Simulation summary

PBEsol gives CoNiGe$_2$ in Pmm2 (in the unit cell of CoNiSn$_2$) a density of states within about 0.2 eV of the Fermi level of 0.683 states/eV per atom, a mean Fermi velocity of 2.440 10⁵ m/s, a spin polarisation near the Fermi level of -56.41 % and a largest spin moment on one atom of 0.753 μB.

optB88-vdW predicts that WTi$_2$ in I4/mmm ((001) plane strained biaxially by +1.5%) has a density of states within about 0.2 eV of the Fermi level of 1.741 states/eV per atom and a mean Fermi velocity of 2.607 10⁵ m/s.